Calculated properties

MoP (No. 187), vacancy-mediated Sn diffusion, at a P lattice site with a paired P vacancy, rich limits bounded by the pure elements or by spontaneously forming vacancies, no competing compounds included by r2SCAN (remark: this method missed its lab check; diffusion in real samples may be far faster) → diffusion activation energy at the equilibrium vacancy concentration under Mo-rich conditions 3.87 eV, diffusion activation energy at the equilibrium vacancy concentration under P-rich conditions 5.28 eV
Cu (No. 225), F randomly substituted for Cu, 5.8 for every 100 atomic sites of the perfect crystal by LDA on PBEsol geometries (remark: many defects may have changed form on relaxing) → N(E_F) 0.29 states/(eV atom)
AlCl2I* → AlClI* + Cl* step on a θ-CuAl2(101) slab with mixed Al/Cu termination by RPBE//rev-vdW-DF2 → forward activation barrier from the adsorbed reactant 0.08 eV, apparent activation energy relative to the gas-phase reactant -0.75 eV
β-Si3N4(0001) functionalized with NH2 at 6.0/nm² and NH at 6.0/nm², band of the N-H stretch of weakly hydrogen-bonded NH bonded to two Si (3 modes per cell) at the reacting site before the step N-H* + HfBr4 → N-HfBr3* + HBr, in-plane cell area of 1.5 nm² by PBEsol → average length of the stretching bonds 1.040 Å
zincblende Ge0.5Si0.5, substitutional Na impurity at the Ge site (Na_Ge) by HSE06 (remark: not converged with the cell's size; a charge may not be stable) → ZPL for capture of a valence-band hole (initial charge state -1) 0.55 eV, lattice reorganization energy λ (h⁺ capture, initial q = -1) 0.18 eV, classical barrier for nonradiative hole capture in charge state -1 0.18 eV, peak emission energy E_em for hole capture at charge -1 (if radiative) 0.36 eV
amorphous phase of In-Ga-Zn-O with 1:1:2 cation stoichiometry, O atom (neighbours Ga at 1.84 Å (which has 4 O), Zn at 1.89 Å (4 O), In at 2.12 Å (5 O); 2.64 Å from the defect) at interstitial H (charge -1; as H on metal; nearest metals Zn at 1.7 Å, In at 2.0 Å, In at 2.8 Å, Zn at 3.1 Å and Ga at 3.4 Å) by LAK on r²SCAN geometries (remark: such values missed their lab check; a learned potential made the glass; usually not the lowest form at this charge) → C_Q(¹⁷O) 5.21 MHz, electric field gradient asymmetry parameter 0.51
reaction W((CH3)3CN)2(N(CH3)2)2(g) + 12 O3(g) → W(s) + 12 CO(g) + 15 H2(g) + 2 N2(g) + 12 O2(g) by r²SCAN+rVV10//rev-vdW-DF2 (remark: this method missed its lab check, putting depositions too far uphill) → reaction energy from total electronic energies -22.25 eV, free energy of reaction, ΔG_r, at 200 °C and a partial pressure of 1 bar for each gas -44.49 eV, free energy of reaction, ΔG_r, at 300 °C and a partial pressure of 1 bar for each gas -48.39 eV, free energy of reaction, ΔG_r, at 400 °C and a partial pressure of 1 bar for each gas -52.28 eV
monoclinic HfO2, substitutional S impurity at the O site neighboring a substitutional Sr impurity at the Hf site (S_O–Sr_Hf), charge -1, spin 1/2, on the O site with 3 Hf at a mean 2.08 Å, about C1 symmetry, nucleus: Hf with 7 O at 2.06 to 2.25 Å and 1 S at 2.73 Å, 2.73 Å from the atom with the most spin by PBEsol on HSE06 geometries (remark: this charge is never the stable one; the isotropic part lacks core polarization) → A_iso(¹⁷⁷Hf) -9.36 MHz, ¹⁷⁷Hf anisotropic hyperfine parameter b (A∥ = a + 2b) 0.24 MHz